DFT results

PET-OMAD-S (machine-learned potential) predicts that gallium aluminum phosphide (GaAl5P6) [No. 25] has an average volume per atom of 20 A^3/atom.
PBEsol predicts that a (110)-oriented surface of Ga-Cu compound Ga2Cu [No. 225] (6.1 Å thick film) has a work function Φ of 4.5 eV.